Simulation summary

Eu3TiO6 in Cmc21, 151Eu Mössbauer spectrum by DFT-r2SCAN => average isomer shift relative to EuF3 -3.0 mm/s
BaPdCuAl in R3m by DFT-r2SCAN => ρλ figure of merit along the worst transport axis 40.5 ×10⁻¹⁶ Ω m²
Sc4HfRh5 in P4/mmm by DFT-r2SCAN => real part of the dielectric constant at a wavelength of 633 nm -4.4, imaginary permittivity ε″ at 633 nm 11
Ti8C2N3 in C2/m by DFT-r2SCAN => ω_p 2.87 eV, r.m.s. Fermi speed 2.72 ×10⁵ m/s, product of electrical resistivity ρ and carrier mean free path λ 17.0 ×10⁻¹⁶ Ω m², smallest principal plasma frequency 2.35 eV, largest intraband plasma frequency 3.32 eV, ρ_0λ along the best axis 13.6 ×10⁻¹⁶ Ω m²
Sn6YSr in P4/mmm by DFT-r2SCAN => Y 4d PDOS per atom integrated over occupied states 2.2, centroid of the occupied Y 4d PDOS (E_F = 0) -2.84 eV, Sn 5s PDOS per atom integrated over occupied states 1.6, centroid of the occupied Sn 5s PDOS (E_F = 0) -7.06 eV, Sn 5p PDOS per atom integrated over occupied states 2.6, centroid of the occupied Sn 5p PDOS (E_F = 0) -2.96 eV
MnCo4Al3 in Pmmm by DFT-r2SCAN => logarithmic volume derivative of the magnetic moment 1.63, hydrostatic bulk modulus 170 GPa
MnRuRhGa in F-43m by DFT-r2SCAN => D(E_F) 0.49 per eV per atom
Ca3Rh2Ga4 in C2/m by DFT-r2SCAN => interband imaginary permittivity ε″ at 0.5 eV 60, interband imaginary permittivity ε″ at 0.75 eV 44, interband imaginary permittivity ε″ at 1 eV 32, interband imaginary permittivity ε″ at 1.25 eV 26, interband imaginary permittivity ε″ at 1.5 eV 22, interband imaginary permittivity ε″ at 2 eV 17
CaWN3 in C2/m by DFT-r2SCAN => V_zz at the Ca nucleus 3.78 ×10²¹ V/m², (V_xx − V_yy)/V_zz at the Ca site 0.58, magnitude of the Ca quadrupole coupling constant 3.73 MHz, highest Ca NQR frequency 0.770 MHz, V_zz at the W nucleus 14.6 ×10²¹ V/m², (V_xx − V_yy)/V_zz at the W site 0.65
NpCoSr2O6 in P2_1/c by r2SCAN+U shifted to the HSE06 gap => direct optical absorption onset E_onset at 1 μm⁻¹ 3.47 eV, theoretical energy difference ΔE (absorption onset minus band gap) 0.42 eV, direct optical absorption onset E_onset at 10 μm⁻¹ 3.56 eV, α_dir(589 nm) 0.00 per μm, ideal solar conversion efficiency of a 0.5 micron thick PV cell without phonon-assisted absorption 1.3 %
CdAmCsPo3 in Cmcm by r2SCAN+rVV10 => Cs 5p PDOS per atom integrated over occupied states 6.0, centroid of the occupied Cs 5p PDOS (E_F = 0) -8.86 eV, Am 6d PDOS per atom integrated over occupied states 2.0, centroid of the occupied Am 6d PDOS (E_F = 0) -3.31 eV, Am 5f PDOS per atom integrated over occupied states 6.6, centroid of the occupied Am 5f PDOS (E_F = 0) -0.66 eV
GaFe8Zr3 in R3m by DFT-r2SCAN => ω_p 2.56 eV, r.m.s. Fermi speed 2.63 ×10⁵ m/s, product of electrical resistivity ρ and carrier mean free path λ 22.4 ×10⁻¹⁶ Ω m², smallest principal plasma frequency 2.47 eV, largest intraband plasma frequency 2.60 eV, ρ_0λ along the best axis 21.6 ×10⁻¹⁶ Ω m²
AmY6O12 in R-3 by DFT-r2SCAN => energy above the convex hull 0.0 meV per atom, E_coh 6.78 eV atom⁻¹, crystal density 6.06 g cm⁻³, SOC-corrected formation energy -3.609 eV atom⁻¹
Na3AgC2O6 in C2/m by DFT-r2SCAN => energy above the convex hull 49 meV per atom, E_coh 4.77 eV atom⁻¹, crystal density 3.50 g cm⁻³
Pt7MnCa2P3 in I-4m2 by DFT-r2SCAN => average Bader volume per Ca atom 12.2 Å3, average Bader volume per Mn atom 10.2 Å3, average Bader volume per Pt atom 19.9 Å3, average Bader volume per P atom 14.7 Å3
Rh5GaSn2 in Pbam by DFT-r2SCAN => width of the hyperbolic region 0.00 eV, mean imaginary part of the interband dielectric function from 800 to 2500 nm 43